First-principles data

Calculations on ZrGe (zirconium monogermanide) [#225] with PBEsol yield a DOS near E_F (about ±0.2 eV) of 0.251 states/eV per atom, a mean carrier speed at the Fermi energy of 4.680 10⁵ m/s, a Hill shear modulus of 50.42 GPa, a Hill Young's modulus E_H of 132.7 GPa, a stiffness matrix element C11 of 289.1 GPa and a stiffness matrix element C12 of 35.76 GPa.
With LAK, we obtain for RhZr2Mg [#99] (at 4.5 GPa) a DOS near E_F (about ±0.2 eV) of 0.456 states/eV per atom and a mean carrier speed at the Fermi energy of 4.178 10⁵ m/s.
With LDA, we obtain for ordered Sn0.5Ge0.4Si0.1 [#44] a DOS near E_F (about ±0.2 eV) of 0.098 states/eV per atom.
With HSE06, we obtain for quaternary Heusler SnNiCoMn (-0.5% biaxial strain in the (001) plane) a DOS near E_F (about ±0.2 eV) of 0.162 states/eV per atom, a spin polarization ratio near the Fermi energy of 51.67 %, a largest local magnetic moment (spin contribution) of 4.117 μB, an E_strain of 0.258 meV atom⁻¹ and an average in-plane stress (σ_xx + σ_yy)/2 (tensile > 0) of -0.752 GPa.
Calculations on Cu2Ba [#227] with OFR2 yield a DOS near E_F (about ±0.2 eV) of 0.360 states/eV per atom.
Calculations on NbIrCo4 [F-43m] with LDA yield a DOS near E_F (about ±0.2 eV) of 1.701 states/eV per atom, a spin polarization ratio near the Fermi energy of -55.64 % and a largest local magnetic moment (spin contribution) of 1.313 μB.
With r2SCAN+rVV10, we obtain for 1T-PdS2 [P-3m1] (on the lattice of PdSe2) a DOS near E_F (about ±0.2 eV) of 0.270 states/eV per atom and a mean carrier speed at the Fermi energy of 3.140 10⁵ m/s.
Calculations on Al3CoAg2 [#123] with MS0 yield a DOS near E_F (about ±0.2 eV) of 0.156 states/eV per atom, a spin polarization ratio near the Fermi energy of 18.90 % and a largest local magnetic moment (spin contribution) of 1.061 μB.
Calculations on ordered RuGe0.4Si0.6 [#123] with MVS yield a DOS near E_F (about ±0.2 eV) of 0.148 states/eV per atom.
With r2SCAN, we obtain for CuRuAl2 [#225] (on the lattice of Ti2RuCu) a DOS near E_F (about ±0.2 eV) of 0.418 states/eV per atom, a mean carrier speed at the Fermi energy of 6.785 10⁵ m/s, an orientationally averaged unscreened plasma frequency of 6.185 eV and a ρ_0λ averaged over transport directions of 9.538 10⁻¹⁶ Ω m².
With N12, we obtain for Cu3Pt [#12] a DOS near E_F (about ±0.2 eV) of 0.325 states/eV per atom and a mean carrier speed at the Fermi energy of 7.369 10⁵ m/s.
With r2SCAN, we obtain for Cu3V [#225] a DOS near E_F (about ±0.2 eV) of 0.534 states/eV per atom and a mean carrier speed at the Fermi energy of 2.937 10⁵ m/s.
With HSE06, we obtain for Al2GaNiCu2Ti3 [#38] a DOS near E_F (about ±0.2 eV) of 0.404 states/eV per atom.
Calculations on ordered In0.5Ga0.5Te [#123] with PBEsol yield a DOS near E_F (about ±0.2 eV) of 0.452 states/eV per atom, a mean carrier speed at the Fermi energy of 7.882 10⁵ m/s, an orientationally averaged unscreened plasma frequency of 6.105 eV, a ħω_p,ab of 6.066 eV, a ħω_p,c of 6.183 eV and a ρ_0λ averaged over transport directions of 12.97 10⁻¹⁶ Ω m².
With rev-vdW-DF2, we obtain for MgAg2Sn [P4/mmm] a DOS near E_F (about ±0.2 eV) of 0.309 states/eV per atom.
With r2SCAN+SOC, we obtain for PtScF6 [#2] a DOS near E_F (about ±0.2 eV) of 0.545 states/eV per atom.
Calculations on SnPd2Ba [#166] with HSE06 yield a DOS near E_F (about ±0.2 eV) of 0.527 states/eV per atom and a mean carrier speed at the Fermi energy of 6.446 10⁵ m/s.
With PBEsol+D3(BJ), we obtain for InGa2PSb2 [P3m1] (on the lattice of InGa2PAs2) a DOS near E_F (about ±0.2 eV) of 0.114 states/eV per atom.
With r2SCAN, we obtain for Cu3O [P6322] a DOS near E_F (about ±0.2 eV) of 0.148 states/eV per atom.
Calculations on AlZr2C [#160] with OFR2 yield a DOS near E_F (about ±0.2 eV) of 0.341 states/eV per atom and a mean carrier speed at the Fermi energy of 4.753 10⁵ m/s.
Calculations on NbTa2MoC4 [#47] with PBEsol yield a DOS near E_F (about ±0.2 eV) of 0.396 states/eV per atom, a Hill shear modulus of 222.8 GPa, a Hill Young's modulus E_H of 549.0 GPa, a VRH Poisson's ratio of 0.232, a longitudinal sound speed in the polycrystalline material of 7.435 km s⁻¹ and an isotropic aggregate V_S of 4.393 km s⁻¹.
Calculations on ZrTaNbSi6 [P2] with HISS+SOC yield a DOS near E_F (about ±0.2 eV) of 0.174 states/eV per atom.
With PBEsol, we obtain for Cu2NiLa [#166] (on the lattice of SrNiCu2) a DOS near E_F (about ±0.2 eV) of 0.918 states/eV per atom, a mean carrier speed at the Fermi energy of 2.627 10⁵ m/s, an orientationally averaged unscreened plasma frequency of 3.635 eV, a ħω_p,ab of 3.982 eV, a ħω_p,c of 2.816 eV and a ρ_0λ averaged over transport directions of 11.94 10⁻¹⁶ Ω m².
Calculations on Ni2B (dinickel boride) [#140] (at 4.5 GPa) with HSE06 yield a DOS near E_F (about ±0.2 eV) of 0.370 states/eV per atom.
With LDA, we obtain for FeB2 (iron diboride) [#191] a DOS near E_F (about ±0.2 eV) of 0.704 states/eV per atom, a mean carrier speed at the Fermi energy of 3.199 10⁵ m/s, a spin polarization ratio near the Fermi energy of -34.83 % and a largest local magnetic moment (spin contribution) of 0.493 μB.
Calculations on MgZrAuZn [F-43m] (on the lattice of MgZrAuAg) with HSE06 yield a DOS near E_F (about ±0.2 eV) of 0.362 states/eV per atom and a mean carrier speed at the Fermi energy of 6.567 10⁵ m/s.
Calculations on L12 Pd3Au with r2SCAN+rVV10 yield a DOS near E_F (about ±0.2 eV) of 1.226 states/eV per atom and a mean carrier speed at the Fermi energy of 3.006 10⁵ m/s.
With r2SCAN, we obtain for Pb3GeSn2 [#156] a DOS near E_F (about ±0.2 eV) of 0.174 states/eV per atom.
With PBEsol, we obtain for BaCaPd [P21/m] a DOS near E_F (about ±0.2 eV) of 0.503 states/eV per atom, a Hill shear modulus of 9.68 GPa, a Hill Young's modulus E_H of 25.02 GPa, a VRH Poisson's ratio of 0.292, a longitudinal sound speed in the polycrystalline material of 2.727 km s⁻¹ and an isotropic aggregate V_S of 1.479 km s⁻¹.
Calculations on D019 Co3W [#194] (+1.5% biaxial strain in the (10-10) plane) with BEEF-vdW yield a DOS near E_F (about ±0.2 eV) of 0.686 states/eV per atom, a spin polarization ratio near the Fermi energy of -19.58 %, a largest local magnetic moment (spin contribution) of 0.441 μB, an E_strain of 8.196 meV atom⁻¹ and an average in-plane stress (σ_xx + σ_yy)/2 (tensile > 0) of 7.399 GPa.
With PBEsol, we obtain for Au4CuSi [Cmmm] a DOS near E_F (about ±0.2 eV) of 0.305 states/eV per atom, an orientationally averaged unscreened plasma frequency of 7.282 eV and a ρ_0λ averaged over transport directions of 9.371 10⁻¹⁶ Ω m².
With OFR2, we obtain for Ga3RuCaLi [#160] (+1.5% biaxial strain in the (0001) plane) a DOS near E_F (about ±0.2 eV) of 0.634 states/eV per atom.